First-principles data

Compound	Case	Theory	Remark	Result
pristine Ru(0001)	tetrakis(tert-butoxo)hafnium adsorbed on a full inhibitor layer of trimethoxy(propyl)silane (bound by Si(nPr)(OMe)3 → SiC6H15O3* + ½ H2; 1.9 per nm²), lateral cell area: 1.57 nm²	r2SCAN+rVV10	-	shortest distance from the molecule's H to an inhibitor's H 2.21 Å; height of the precursor's Hf above the undisturbed layer's top heavy atom 2.1 Å; net Bader charge of the adsorbed molecule 0.01 e
pristine W(110)	tetrakis(dimethylamido)hafnium adsorbed on a full inhibitor layer of methanethiol (bound by MeSH → CH3S* + ½ H2; 8.1 per nm²), lateral cell area: 1.48 nm²	r2SCAN+rVV10	-	shortest distance from the molecule's H to an inhibitor's H 2.20 Å; height of the precursor's Hf above the undisturbed layer's top heavy atom 3.9 Å; net Bader charge of the adsorbed molecule 0.00 e
clean (100) surface of TiN	bis(tert-butylimido)bis(dimethylamido)molybdenum adsorbed on a full inhibitor layer of butylphosphonic acid (bound by BuPO3H2 → PC4H10O3* + ½ H2; 5.6 per nm²), lateral cell area: 1.78 nm²	r2SCAN+rVV10	its electronic state is in doubt	shortest distance from the molecule's H to an inhibitor's H 2.34 Å; height of the precursor's Mo above the undisturbed layer's top heavy atom 4.5 Å; net Bader charge of the adsorbed molecule 0.01 e
pristine Mo(110)	bis(tert-butylimido)bis(dimethylamido)molybdenum adsorbed on a full inhibitor layer of bis(dimethylamino)dimethylsilane (bound by SiMe2(NMe2)2 → SiC6H17N2* + ½ H2; 2.0 per nm²), lateral cell area: 1.54 nm²	r2SCAN+rVV10	-	shortest distance from the molecule's H to an inhibitor's H 2.26 Å; height of the precursor's Mo above the undisturbed layer's top heavy atom 3.0 Å; net Bader charge of the adsorbed molecule -0.01 e
a-HfO2 slab with 6.7 surface OH per nm²	tetrakis(tert-butoxo)hafnium adsorbed on a full inhibitor layer of butanethiol (bound by BuSH + OH* → C4H9S* + H2O; 3.3 per nm²), lateral cell area: 1.19 nm²	r2SCAN+rVV10	crowded by its periodic images; one patch of a glass that a learned potential made	shortest distance from the molecule's H to an inhibitor's H 2.13 Å; height of the precursor's Hf above the undisturbed layer's top heavy atom 1.5 Å; net Bader charge of the adsorbed molecule 0.01 e
pristine Cu(111)	methoxo(methyl)bis(methylcyclopentadienyl)hafnium adsorbed on a full inhibitor layer of aniline (bound by aniline → C6H6N* + ½ H2; 5.4 per nm²), lateral cell area: 1.48 nm²	r2SCAN+rVV10	-	shortest distance from the molecule's H to an inhibitor's H 2.20 Å; height of the precursor's Hf above the undisturbed layer's top heavy atom 4.1 Å; net Bader charge of the adsorbed molecule 0.00 e
amorphous SiO2 with 4.1 OH per nm²	tetrakis(ethylmethylamido)hafnium adsorbed on a full inhibitor layer of butylphosphonic acid (bound by BuPO3H2 + OH* → PC4H10O3* + H2O; 3.4 per nm²), 1.45 nm² cell	r2SCAN+rVV10	one patch of a glass that a learned potential made; the slab has a lower form	shortest distance from the molecule's H to an inhibitor's H 2.08 Å; height of the precursor's Hf above the undisturbed layer's top heavy atom 0.8 Å; net Bader charge of the adsorbed molecule 0.01 e